First-principles data

With r2SCAN+D4, we obtain for C2ONSF (space group #29) a lattice energy (E_latt) of 50.9 kJ/mol.